Calculated properties

## Al4HfZrC5 [R3m]
r2SCAN+SOC results
remark: doubtful: it includes the strain energy of another functional's geometry
energy of mixing ΔE_mix (reference states: Al4Zr2C5 and Al4Hf2C5, both in space group R-3m): 0.418 meV atom⁻¹